[PBEsol on r2SCAN geometries] amorphous SiO₂ sandwiched between two Pt(111) electrodes, model's only Pt atom bonded to nine Pt and one O in the electrode in a stack (remark: atoms' shifts narrowly missed their lab check; one small model of the interface; the stack has a lower, rebuilt form): initial-state core-level binding-energy shift (CLS) of Pt 4f relative to the mean for the electrode's interior sites = 0.19 eV